Computed values

| crystal | system | method | remark | quadrupolar coupling constant of ruthenium-101 [MHz] |
|---|---|---|---|---|
| rutile (titanium dioxide) | Ru(Ti), charge +2, spin 1, about C2 symmetry, nucleus: Ru with 6 O at 1.80 to 2.07 Å, part of the defect and with the most spin | PBEsol on HSE06 geometries | not checked against measurements | 131 |